Calculated properties

Within DFT (PBE), cubic Ag₃Li₄NaS₄ [P4̄3m] (remark: doubtful) is found to have a relative permittivity εr (electronic contribution, averaged over directions) of 5.935.